Calculated properties

[r2SCAN+rVV10] a 3-atom Au cluster on monolayer MoTe2, lowest flat-lying form (remark: the flat form may be barely stable, or a saddle): shortest Au-Au distance in the cluster = 2.62 Å, shortest adsorbate–Te(surface) distance = 2.61 Å, total Bader charge of the cluster = -0.38 e, Hirshfeld net spin population N↑ − N↓ of the cluster = 0.5 μB, E_adh, frozen free-cluster reference (positive = bound) = 1.96 eV